Calculated properties

At the PBEsol level, LiO₈ [Cm] (shear strain of +3% between the [010] and [100] directions) shows a computed band gap of 0.00 eV.
At the AFQMC level, chalcopyrite MgSiN₂ [I-42d] shows a cohesive energy (E_coh) of 5.338 eV per atom.
According to SG4, Pd₃ScMg₂ [P4/mmm] (remark: without LO-TO splitting) has a highest-frequency Γ mode without LO–TO splitting of 307 cm-1.
At the rev-vdW-DF2 level, CuPt₂Sc [I4/mmm] shows a formation energy per atom of -0.87 eV per atom.
At the r2SCAN level, SnWHf [I4/mmm] shows a mass density of 13.20 g cm⁻³, a nearest-neighbor distance averaged over all atoms of 2.891 Å, a lattice constant a of 4.110 Å, a unit-cell parameter c of 14.33 Å and an average nearest-neighbor distance at the 12-coordinate W site of 2.927 Å.
According to PET-OMAD-S (machine-learned potential), InLuTe₂ [R3m] has a G_Hill of 14.60 GPa, a modulus of elasticity (Hill average) of 37.57 GPa, an elastic constant C11 of 37.13 GPa, an elastic constant C12 of 17.65 GPa, an elastic constant C13 of 26.40 GPa and an elastic constant C33 of 66.18 GPa.
According to DD-RSH-CAM, SnSr₄Te₅ [I4/mmm] (uniaxial strain ∥ [001]: +0.75%) has a computed lowest direct bandgap of 1.206 eV.
At the HSE06 level, Al₂Ga₄InAs₇ [R3m] (same cell size and shape as InGa₄Al₂P₇) shows a computed band gap of 1.45 eV.
According to HSE06, MoN₂F₄ [P-1] has a highest spin moment of any atom of 1.215 μB.
According to r2SCAN, CuAuRb₂Se₂ [C2/m] has a computed lowest direct bandgap of 1.734 eV.
According to HSE12, V6CuNi [Pm-3] has an atomic volume of 12.4 Å³/atom.
According to rVV10, ZnSnSe₂ [R3m] (pressurized to 4 GPa) has a computed band gap of 0.25 eV.
According to PBEsol, CaO [Cmcm] has a ΔE relative to the B1 phase of 88.60 meV atom⁻¹.
At the HSE06+BSE level, PbSrCl₄ [P4/mmm] shows a BSE refractive index at 589 nm of 2.166.
At the PBEsol level, CdNa₂SSe [Cm] (remark: doubtful) shows a static εr of 11.8.
According to MS-B86bl, InHf₃N [Pm-3m] has an atomic volume of 17.5 Å³/atom.
At the r2SCAN level, RbZnAuS2 [Cmme] (remark: doubtful) shows an orientationally averaged effective hole mass (harmonic average) of 0.421 m0.
At the r2SCAN level, pyrite-type MgO₂ ((001) biaxial strain, ε = -0.5%) shows a strain energy of 0.448 meV atom⁻¹ and an average in-plane stress (tensile positive) of -1.538 GPa.
At the HSE06 level, Ga₂SrB₂N [I4/mmm] (remark: without LO-TO splitting) shows a highest-frequency Γ mode without LO–TO splitting of 1314 cm-1.
According to B3PW91, GaBPSb [I2₁2₁2₁] has a computed band gap of 1.15 eV.
According to PBEsol, rock-salt ThN (remark: without LO-TO splitting) has a highest-frequency Γ mode without LO–TO splitting of 371 cm-1.
According to PBEsol, ScRbGeCl₆ [P312] (-2.25% equibiaxial strain in (10-10), other strain components zero) has a wavenumber of the lowest-lying optical phonon at the Brillouin zone centre (negative if imaginary) of 16.55 cm-1.
At the HSE06 level, CdCuHf [P4/nmm] shows a wavenumber of the lowest-lying optical phonon at the Brillouin zone centre (negative if imaginary) of 50.77 cm-1.
According to PET-OMAD-S (machine-learned potential), NbMo₃ [Cmcm] has a bulk modulus B of 232 GPa.
According to r2SCAN+D3(BJ), ordered PtS₀.₅Se₁.₅ [Cm] has a wavenumber of the lowest-lying optical phonon at the Brillouin zone centre (negative if imaginary) of 92.06 cm-1.
At the optB88-vdW level, CuMgBa₂ [R3m] (same cell size and shape as Ba₂MgPd) shows a DOS within ~0.2 eV of EF of 0.916 states/eV per atom and a Fermi-surface average of vF of 3.420 10⁵ m/s.
At the PET-OMAD-S (machine-learned potential) level, Al₄CdP₄Se [R3m] shows a formation energy per atom of -0.54 eV per atom.
According to WC, SrSnF6 [P312] (remark: without LO-TO splitting) has a highest-frequency Γ mode without LO–TO splitting of 548 cm-1.
According to LDA (VWN), NbNi3 [Pmmn] (+1.6% biaxial strain in the (010) plane) has a DOS within ~0.2 eV of EF of 0.652 states/eV per atom.
At the HSE06 level, SrCaS4 [P2/c] (remark: without LO-TO splitting) shows a highest-frequency Γ mode without LO–TO splitting of 491 cm-1.
According to vdW-DF3-opt1, Pd₇Te [Fm-3m] has a VRH Poisson's ratio of 0.409, a longitudinal wave speed cL in a polycrystal of 4.389 km s⁻¹, a S-wave velocity of the polycrystalline material of 1.722 km s⁻¹ and an elastic-constant Debye temperature TD of 232.3 K.
According to r2SCAN+rVV10, Pd₃NbMg₂ [P4/mmm] ((100) biaxial strain, ε = +2%) has a computed band gap of 0.00 eV.